DFT results

| crystal | space group | case | theory | remark | result |
|---|---|---|---|---|---|
| Lu$_{3}$O$_{4}$Br | P4/mmm | - | GGA-PBEsol | doubtful: the cell is unstable against strain in DFT | stiffness matrix element C11 193.5 GPa; stiffness matrix element C12 74.45 GPa; stiffness matrix element C13 19.21 GPa; stiffness matrix element C33 91.83 GPa; stiffness matrix element C44 -12.40 GPa |
| WZnSi$_{2}$ | I-4m2 | with the lattice vectors of WZnAl$_{2}$ | GGA-PBEsol | doubtful: the smearing may have much effect on the result | stiffness matrix element C11 127.1 GPa; stiffness matrix element C12 241.8 GPa |
| Ti$_{8}$Rh | I4/mmm | - | MACE-MPA-0 (machine-learned potential) | - | stiffness matrix element C11 69.33 GPa; stiffness matrix element C12 179.4 GPa; stiffness matrix element C13 102.7 GPa; stiffness matrix element C33 159.7 GPa; stiffness matrix element C44 39.26 GPa |
| AgAsF4 | P4/mmm | - | PET-MAD-S 1.6+D3(BJ) (machine-learned potential) | - | stiffness matrix element C11 156.5 GPa; stiffness matrix element C12 86.56 GPa; stiffness matrix element C13 59.65 GPa; stiffness matrix element C33 148.2 GPa; stiffness matrix element C44 -4.56 GPa |
| NaBSe2 | I-42d | - | PET-OMat-S (machine-learned potential) | - | stiffness matrix element C11 108.2 GPa; stiffness matrix element C12 28.31 GPa; stiffness matrix element C13 34.44 GPa; stiffness matrix element C33 54.16 GPa; stiffness matrix element C44 35.50 GPa |
| MgCl2 | Fm-3m | - | r²SCAN | doubtful: the cell is unstable against strain in DFT | stiffness matrix element C11 150.6 GPa; stiffness matrix element C12 5.39 GPa; stiffness matrix element C44 -17.59 GPa |
| Ni$_{8}$AuPdSn$_{2}$ | P3m1 | - | MACE-MPA-0 (machine-learned potential) | - | stiffness matrix element C11 239.6 GPa; stiffness matrix element C12 140.7 GPa; stiffness matrix element C13 107.7 GPa; stiffness matrix element C33 257.0 GPa; stiffness matrix element C44 14.79 GPa |
| Pd3AgCu2Au2 | R3m | - | EAM (force field) | - | stiffness matrix element C11 203.9 GPa; stiffness matrix element C12 123.8 GPa; stiffness matrix element C13 94.17 GPa; stiffness matrix element C33 230.0 GPa; stiffness matrix element C44 14.58 GPa |